Simulation summary

1. amorphous multicomponent oxide with In, Ga and Zn cations in a mole ratio of 5:1:6, O atom (bonded to 4 Zn; 3.41 Å from the defect) at interstitial H (charge +1; as a hydroxyl; nearest metals Zn at 2.3 Å, In at 2.4 Å, In at 2.5 Å, Zn at 2.6 Å and In at 3.0 Å): r2SCAN (remark: not checked against measurements; a learned potential made the glass; without the cell's charged background, about 0.2 eV higher per unit of positive charge; with the core hole its sign may differ) initial-state ΔBE(O 1s) vs. the O mean in the defect-free film -0.04 eV, initial-state O 1s core-level binding energy shift relative to the same atom in the defect-free structure 0.12 eV
2. low-density a-InGaZnO4 (ρ = 5.53 g/cm³), O atom (bonded to 2 In and 2 Zn; 3.99 Å from the defect) at interstitial H (charge -1; as a hydroxyl; nearest metals Ga at 2.4 Å, In at 2.6 Å, In at 2.7 Å, Ga at 2.7 Å and Ga at 2.9 Å): r2SCAN (remark: not checked against measurements; a learned potential made the glass; metals trap two of the electrons, and in HSE06 such forms are almost never as stable as charge +1; without the cell's charged background, about 0.2 eV higher per unit of positive charge; with the core hole its sign may differ) initial-state ΔBE(O 1s) vs. the O mean in the defect-free film 0.04 eV, initial-state O 1s core-level binding energy shift relative to the same atom in the defect-free structure 0.19 eV
3. amorphous multicomponent oxide with In, Ga and Zn cations in a mole ratio of 1:3:2, O atom (bonded to 1 In and 2 Ga; 3.45 Å from the defect) at an O vacancy (charge 0; the missing O was bonded to 1 In, 1 Ga and 1 Zn; nearest metals Ga at 1.4 Å, Zn at 1.6 Å, In at 2.4 Å, Ga at 3.1 Å and In at 3.4 Å): r2SCAN (remark: not checked against measurements; a learned potential made the glass; with the core hole its sign may differ) initial-state ΔBE(O 1s) vs. the O mean in the defect-free film -0.63 eV, initial-state O 1s core-level binding energy shift relative to the same atom in the defect-free structure -0.02 eV
4. non-crystalline In2O3, O atom (bonded to 4 In; 3.14 Å from the defect) at an O vacancy (charge +2; the missing O was bonded to 4 In; nearest metals In at 2.2 Å, In at 2.4 Å, In at 2.4 Å, In at 2.7 Å and In at 4.0 Å): r2SCAN (remark: not checked against measurements; a learned potential made the glass; without the cell's charged background, about 0.2 eV higher per unit of positive charge; with the core hole its sign may differ) initial-state ΔBE(O 1s) vs. the O mean in the defect-free film 0.42 eV, initial-state O 1s core-level binding energy shift relative to the same atom in the defect-free structure 0.00 eV
5. amorphous In-Zn oxide (In:Zn = 1:5), O atom (bonded to 4 Zn; 3.07 Å from the defect) at an O vacancy holding two H (charge 0; as two H on metals; the missing O was bonded to 1 In and 3 Zn; nearest metals Zn at 2.0 Å, Zn at 2.1 Å, In at 2.4 Å, Zn at 2.6 Å and Zn at 2.6 Å): r2SCAN (remark: not checked against measurements; a learned potential made the glass; with the core hole its sign may differ) initial-state ΔBE(O 1s) vs. the O mean in the defect-free film 0.01 eV, initial-state O 1s core-level binding energy shift relative to the same atom in the defect-free structure 0.00 eV
6. amorphous In-Ga-Zn oxide (In:Ga:Zn = 1:1:4), O atom (bonded to 2 In and 2 Zn; 3.08 Å from the defect) at an O vacancy holding one H (charge -1; as H on metal; the missing O was bonded to 1 In and 3 Zn; nearest metals Zn at 1.6 Å, Zn at 1.8 Å, In at 2.0 Å, Zn at 2.1 Å and Zn at 3.5 Å): r2SCAN (remark: not checked against measurements; a learned potential made the glass; it may ionize in a larger cell; metals trap two of the electrons, and in HSE06 such forms are almost never as stable as charge +1; without the cell's charged background, about 0.2 eV higher per unit of positive charge; with the core hole its sign may differ) initial-state ΔBE(O 1s) vs. the O mean in the defect-free film 0.29 eV, initial-state O 1s core-level binding energy shift relative to the same atom in the defect-free structure 0.05 eV
7. amorphous In-Ga-Zn oxide (In:Ga:Zn = 3:1:2), O atom (bonded to 1 In, 1 Ga and 2 Zn; 3.19 Å from the defect) at an O vacancy holding one H (charge +1; as H on metal; the missing O was bonded to 1 In, 1 Ga and 2 Zn; nearest metals Zn at 2.0 Å, Zn at 2.0 Å, In at 2.5 Å, Ga at 2.9 Å and Ga at 3.2 Å): r2SCAN (remark: not checked against measurements; a learned potential made the glass; without the cell's charged background, about 0.2 eV higher per unit of positive charge; with the core hole its sign may differ) initial-state ΔBE(O 1s) vs. the O mean in the defect-free film 0.41 eV, initial-state O 1s core-level binding energy shift relative to the same atom in the defect-free structure -0.05 eV
8. non-crystalline Ga-Zn oxide of metal composition Ga:Zn = 5:1, O atom (bonded to 3 Ga; 3.52 Å from the defect) at interstitial H (charge -1; as a hydroxyl; nearest metals Ga at 2.3 Å, Zn at 2.8 Å, Ga at 3.0 Å, Ga at 3.1 Å and Ga at 3.1 Å): r2SCAN (remark: not checked against measurements; a learned potential made the glass; metals trap two of the electrons, and in HSE06 such forms are almost never as stable as charge +1; without the cell's charged background, about 0.2 eV higher per unit of positive charge; with the core hole its sign may differ) initial-state ΔBE(O 1s) vs. the O mean in the defect-free film 0.53 eV, initial-state O 1s core-level binding energy shift relative to the same atom in the defect-free structure -0.35 eV
9. non-crystalline Ga-Zn oxide of metal composition Ga:Zn = 1:2, O atom (bonded to 4 Zn; 3.75 Å from the defect) at interstitial H (charge +1; as a hydroxyl; nearest metals Zn at 2.3 Å, Zn at 2.4 Å, Ga at 2.5 Å, Zn at 2.5 Å and Zn at 2.6 Å): r2SCAN (remark: not checked against measurements; a learned potential made the glass; without the cell's charged background, about 0.2 eV higher per unit of positive charge; with the core hole its sign may differ) initial-state ΔBE(O 1s) vs. the O mean in the defect-free film -0.28 eV, initial-state O 1s core-level binding energy shift relative to the same atom in the defect-free structure -0.08 eV
10. amorphous In-Ga-Zn oxide (In:Ga:Zn = 4:2:3), O atom (bonded to 2 In and 2 Zn; 3.50 Å from the defect) at an O vacancy (charge +2; the missing O was bonded to 2 In and 1 Zn; nearest metals Zn at 2.0 Å, In at 2.4 Å, In at 2.6 Å, In at 3.1 Å and Zn at 3.1 Å): r2SCAN (remark: not checked against measurements; a learned potential made the glass; without the cell's charged background, about 0.2 eV higher per unit of positive charge; with the core hole its sign may differ) initial-state ΔBE(O 1s) vs. the O mean in the defect-free film -0.34 eV, initial-state O 1s core-level binding energy shift relative to the same atom in the defect-free structure -0.05 eV
11. amorphous multicomponent oxide with In, Ga and Zn cations in a mole ratio of 10:1:1, O atom (bonded to 2 In and 1 Ga; 1.62 Å from the defect) at interstitial H (charge +1; as a hydroxyl; nearest metals Zn at 2.4 Å, In at 2.6 Å, Ga at 2.6 Å, In at 2.7 Å and In at 2.8 Å): r2SCAN (remark: not checked against measurements; a learned potential made the glass; without the cell's charged background, about 0.2 eV higher per unit of positive charge; with the core hole its sign may differ) initial-state ΔBE(O 1s) vs. the O mean in the defect-free film 0.43 eV, initial-state O 1s core-level binding energy shift relative to the same atom in the defect-free structure 0.44 eV
12. non-crystalline In-Ga oxide of metal composition In:Ga = 1:1, O atom (bonded to 1 In and 2 Ga; 2.90 Å from the defect) at an O vacancy (charge +2; the missing O was bonded to 2 In and 1 Ga; nearest metals In at 2.1 Å, Ga at 2.5 Å, In at 2.6 Å, In at 3.2 Å and In at 3.3 Å): r2SCAN (remark: not checked against measurements; a learned potential made the glass; includes a lasting rearrangement of the glass; without the cell's charged background, about 0.2 eV higher per unit of positive charge; with the core hole its sign may differ) initial-state ΔBE(O 1s) vs. the O mean in the defect-free film 0.30 eV, initial-state O 1s core-level binding energy shift relative to the same atom in the defect-free structure 0.30 eV
13. non-crystalline In-Ga oxide of metal composition In:Ga = 3:1, O atom (bonded to 3 In; to 3 In and 1 Ga without the defect; 2.68 Å from the defect) at an O vacancy (charge +2; the missing O was bonded to 4 In; nearest metals In at 2.4 Å, In at 2.5 Å, In at 2.6 Å, In at 3.1 Å and In at 3.2 Å): r2SCAN (remark: not checked against measurements; a learned potential made the glass; includes a lasting rearrangement of the glass; without the cell's charged background, about 0.2 eV higher per unit of positive charge; with the core hole its sign may differ) initial-state ΔBE(O 1s) vs. the O mean in the defect-free film 0.02 eV, initial-state O 1s core-level binding energy shift relative to the same atom in the defect-free structure -0.03 eV
14. amorphous In-Ga-Zn oxide (In:Ga:Zn = 1:3:6), O atom (bonded to 1 In, 1 Ga and 2 Zn; 3.08 Å from the defect) at interstitial H (charge -1; as a hydroxyl; nearest metals Zn at 2.4 Å, Zn at 2.7 Å, In at 2.7 Å, In at 2.7 Å and In at 2.8 Å): r2SCAN (remark: not checked against measurements; a learned potential made the glass; metals trap two of the electrons, and in HSE06 such forms are almost never as stable as charge +1; includes a lasting rearrangement of the glass; without the cell's charged background, about 0.2 eV higher per unit of positive charge; with the core hole its sign may differ) initial-state ΔBE(O 1s) vs. the O mean in the defect-free film -0.58 eV, initial-state O 1s core-level binding energy shift relative to the same atom in the defect-free structure -0.21 eV
15. amorphous multicomponent oxide with In, Ga and Zn cations in a mole ratio of 2:1:1, O atom (bonded to 1 Ga and 3 Zn; 2.89 Å from the defect) at an O vacancy (charge +2; the missing O was bonded to 2 Ga and 1 Zn; nearest metals Zn at 2.0 Å, Ga at 2.2 Å, Ga at 2.3 Å, Ga at 2.5 Å and Ga at 3.3 Å): r2SCAN (remark: not checked against measurements; a learned potential made the glass; without the cell's charged background, about 0.2 eV higher per unit of positive charge; with the core hole its sign may differ) initial-state ΔBE(O 1s) vs. the O mean in the defect-free film 0.72 eV, initial-state O 1s core-level binding energy shift relative to the same atom in the defect-free structure 0.19 eV
16. amorphous multicomponent oxide with In, Ga and Zn cations in a mole ratio of 4:1:1, O atom (bonded to 2 In and 2 Ga; 2.86 Å from the defect) at an O vacancy holding one H (charge -1; as H on metal; the missing O was bonded to 3 In and 1 Ga; nearest metals In at 1.6 Å, In at 1.7 Å, In at 2.5 Å, In at 3.3 Å and In at 3.4 Å): r2SCAN (remark: not checked against measurements; a learned potential made the glass; it may ionize in a larger cell; metals trap two of the electrons, and in HSE06 such forms are almost never as stable as charge +1; without the cell's charged background, about 0.2 eV higher per unit of positive charge; with the core hole its sign may differ) initial-state ΔBE(O 1s) vs. the O mean in the defect-free film 0.23 eV, initial-state O 1s core-level binding energy shift relative to the same atom in the defect-free structure -0.11 eV
17. amorphous multicomponent oxide with In, Ga and Zn cations in a mole ratio of 2:2:1, O atom (bonded to 1 In, 1 Ga and 1 Zn; 3.11 Å from the defect) at interstitial H (charge -1; as H on metal; nearest metals In at 1.7 Å, Ga at 2.5 Å, Ga at 2.6 Å, Zn at 3.2 Å and Ga at 3.3 Å): r2SCAN (remark: not checked against measurements; a learned potential made the glass; usually not the lowest form at this charge; includes a lasting rearrangement of the glass; without the cell's charged background, about 0.2 eV higher per unit of positive charge; with the core hole its sign may differ) initial-state ΔBE(O 1s) vs. the O mean in the defect-free film -0.23 eV, initial-state O 1s core-level binding energy shift relative to the same atom in the defect-free structure -0.16 eV
18. amorphous In-Ga-Zn oxide (In:Ga:Zn = 2:1:2), O atom (neighbours Ga at 1.87 Å (which has 5 O), Zn at 1.97 Å (4 O), In at 2.23 Å (5 O), In at 2.31 Å (6 O); 2.96 Å from the defect) at an O vacancy (charge 0; the missing O was bonded to 2 In and 2 Zn; nearest metals Zn at 1.6 Å, Zn at 1.7 Å, In at 1.9 Å, In at 2.6 Å and Ga at 3.4 Å): r2SCAN (remark: not checked against measurements; a learned potential made the glass; with the core hole its sign may differ) initial-state ΔBE(O 1s) vs. the O mean in the defect-free film 0.06 eV, initial-state O 1s core-level binding energy shift relative to the same atom in the defect-free structure -0.24 eV
19. amorphous multicomponent oxide with In, Ga and Zn cations in a mole ratio of 5:1:3, O atom (neighbours Zn at 2.00 Å (which has 4 O), In at 2.17 Å (6 O), In at 2.17 Å (5 O), In at 2.20 Å (5 O); 2.75 Å from the defect) at an O vacancy (charge +2; the missing O was bonded to 3 In and 1 Zn; nearest metals In at 2.3 Å, In at 2.3 Å, Zn at 2.6 Å, In at 2.6 Å and In at 3.7 Å): r2SCAN (remark: not checked against measurements; a learned potential made the glass; without the cell's charged background, about 0.2 eV higher per unit of positive charge; with the core hole its sign may differ) initial-state ΔBE(O 1s) vs. the O mean in the defect-free film 0.18 eV, initial-state O 1s core-level binding energy shift relative to the same atom in the defect-free structure 0.69 eV
20. non-crystalline In-Zn oxide of metal composition In:Zn = 1:2, O atom (bonded to 4 Zn; 2.78 Å from the defect) at an O vacancy holding two H (charge 0; as two H on metals; the missing O was bonded to 2 In and 2 Zn; nearest metals Zn at 1.9 Å, In at 2.1 Å, In at 2.2 Å, Zn at 3.0 Å and Zn at 3.3 Å): r2SCAN (remark: not checked against measurements; a learned potential made the glass; with the core hole its sign may differ) initial-state ΔBE(O 1s) vs. the O mean in the defect-free film 0.19 eV, initial-state O 1s core-level binding energy shift relative to the same atom in the defect-free structure -0.20 eV
21. amorphous In-Zn oxide (In:Zn = 1:3), O atom (neighbours Zn at 1.84 Å (which has 3 O), Zn at 1.92 Å (4 O), Zn at 2.01 Å (4 O), Zn at 2.12 Å (5 O); 2.83 Å from the defect) at an O vacancy (charge +2; the missing O was bonded to 2 In and 1 Zn; nearest metals In at 2.3 Å, Zn at 2.3 Å, In at 2.7 Å, Zn at 2.8 Å and Zn at 2.9 Å): r2SCAN (remark: not checked against measurements; a learned potential made the glass; without the cell's charged background, about 0.2 eV higher per unit of positive charge; with the core hole its sign may differ) initial-state ΔBE(O 1s) vs. the O mean in the defect-free film 0.11 eV, initial-state O 1s core-level binding energy shift relative to the same atom in the defect-free structure 0.53 eV
22. non-crystalline Ga2O3, O atom (bonded to 3 Ga; 2.58 Å from the defect) at interstitial H (charge -1; as H on metal; nearest metals Ga at 1.5 Å, Ga at 2.9 Å, Ga at 2.9 Å, Ga at 3.0 Å and Ga at 3.0 Å): r2SCAN (remark: not checked against measurements; a learned potential made the glass; usually not the lowest form at this charge; includes a lasting rearrangement of the glass; without the cell's charged background, about 0.2 eV higher per unit of positive charge; with the core hole its sign may differ) initial-state ΔBE(O 1s) vs. the O mean in the defect-free film 0.13 eV, initial-state O 1s core-level binding energy shift relative to the same atom in the defect-free structure 0.10 eV
23. non-crystalline In-Zn oxide of metal composition In:Zn = 1:1, O atom (bonded to 3 In and 1 Zn; to 2 In and 1 Zn without the defect; 3.67 Å from the defect) at an O vacancy holding two H (charge +2; as one H on metal and a hydroxyl; the missing O was bonded to 4 In; nearest metals In at 2.0 Å, In at 2.1 Å, In at 2.4 Å, In at 2.6 Å and In at 3.5 Å): r2SCAN (remark: not checked against measurements; a learned potential made the glass; without the cell's charged background, about 0.2 eV higher per unit of positive charge; with the core hole its sign may differ) initial-state ΔBE(O 1s) vs. the O mean in the defect-free film -0.14 eV, initial-state O 1s core-level binding energy shift relative to the same atom in the defect-free structure 0.34 eV
24. non-crystalline Ga-Zn oxide of metal composition Ga:Zn = 1:1, O atom (bonded to 1 Ga and 2 Zn; 3.09 Å from the defect) at interstitial H (charge -1; as H on metal; nearest metals Ga at 1.6 Å, Ga at 2.2 Å, Ga at 3.0 Å, Zn at 3.1 Å and Zn at 3.3 Å): r2SCAN (remark: not checked against measurements; a learned potential made the glass; usually not the lowest form at this charge; without the cell's charged background, about 0.2 eV higher per unit of positive charge; with the core hole its sign may differ) initial-state ΔBE(O 1s) vs. the O mean in the defect-free film -0.58 eV, initial-state O 1s core-level binding energy shift relative to the same atom in the defect-free structure 0.20 eV
25. amorphous In-Zn oxide (In:Zn = 2:1), O atom (bonded to 3 In and 1 Zn; 3.82 Å from the defect) at an O vacancy holding one H (charge +1; as H on metal; the missing O was bonded to 2 In and 2 Zn; nearest metals In at 2.1 Å, Zn at 2.2 Å, Zn at 2.6 Å, In at 2.6 Å and Zn at 3.3 Å): r2SCAN (remark: not checked against measurements; a learned potential made the glass; without the cell's charged background, about 0.2 eV higher per unit of positive charge; with the core hole its sign may differ) initial-state ΔBE(O 1s) vs. the O mean in the defect-free film 0.18 eV, initial-state O 1s core-level binding energy shift relative to the same atom in the defect-free structure 0.08 eV